Simulation summary

When the (001) surface plane of diamond-cubic germanium (13.0-Å-thick slab passivated with hydrogen) is calculated with HSE03, the electron affinity (EA) is 3.7 eV. When the (111) surface of Rb2PtI6 [Fm-3m] (6.4 Å film) is calculated with LDA, the IP is 5.6 eV. We ran r2SCAN on the (110) surface of zinc-blende InSb [F-43m] (11.5 Å film) and found that its IP is 4.7 eV. As measured, the (110) surface of InSb (F-43m) has an ionisation energy of 4.77 eV (single crystal, (110) face, photoelectric threshold). We ran PBE on the Mn_Ga^0 defect in full-Heusler Co2MnGa (32-atom supercell) and found that its mean radial displacement of the defect's first coordination shell (positive outward) is -0.055 Å and its maximum host-atom displacement is 0.055 Å.